Calculated properties

Crystal, Symmetry, System, Method, Remark, Calculated Eg [eV], experiment
BaTeSe2, P4mm, +1% biaxial strain in the (001) plane, DFT-HSE06, -, 0.00, -
Sc2TeS, "R-3m, no. 166", -, optB88-vdW, -, 0.00, -
Ru5Rh3, "Amm2, no. 38", -, DFT-HSE06, -, 0.00, -
IrSbTe, "Pmn21, no. 31", -, DFT-HSE06, doubtful, 0.48, -
MgZnSe2, "P-4m2, no. 115", P = 6 GPa, DFT-HSE06, -, 3.27, -
HfGe2, Cmcm, -0.75% biaxial strain in the (001) plane, HISS, -, 0.00, "unstrained HfGe2 (Cmcm): band gap = 0 eV (a metal, no gap)"
SrMgO2, P4/nmm, -, DFT-r2SCAN, -, 3.76, -
Cu7Ag, "Fm-3m, no. 225", -, HSE12s, -, 0.00, -
SrAl2TeSe3, "Aem2, no. 39", -, LC-ωPBE, -, 7.76, -
theta-alumina, -, -1.5% strain applied along the [010] axis, WC, -, 4.71, "unstrained Al2O3 (θ, C2/m): band gap = 7.4 eV"
Mg2CdTe2Se, Cmc21, -, DFT-HSE06, -, 2.69, -
Y2Pt6B, "Fm-3m, no. 225", with the lattice vectors of Y2Ni6B, DFT-HSE06, -, 0.00, -
CsNaMg2Bi2, P4mm, -, DFT (LDA), doubtful: the gap is so narrow that the bands may be crossed or inverted, 0.12, -
RuW2N3, Cm, -, DFT-HSE06, -, 0.00, -
B7P2As3Sb2, "R3m, no. 160", -, DFT-PBEsol, -, 0.28, -
ScAg2InO4, "P-3m1, no. 164", -, LDA (VWN), -, 0.77, -